{"compound": "CKN5O2", "space_group": "Cc", "system": "-1.5% biaxial strain in the (001) plane", "method": "DFT-r2SCAN", "energy relative to the unstrained cell [meV/atom]": 0.932, "mean in-plane stress, positive in tension [GPa]": -0.454}